First-principles data

Compound	System	Method	Remark	¹⁷O quadrupole coupling constant (C_Q) [MHz]
InGaZnO4 (amorphous, quench rate = 270 K/ps)	O atom (bonded to 2 Ga and 1 Zn; 3.08 Å from the defect) at an O vacancy holding two H (charge 0; as two H on metals; the missing O was bonded to 3 Zn; nearest metals Zn at 1.6 Å, Zn at 2.1 Å, Zn at 2.3 Å, Zn at 3.1 Å and In at 3.7 Å)	LAK on r2SCAN geometries	such values missed their lab check; a learned potential made the glass	4.08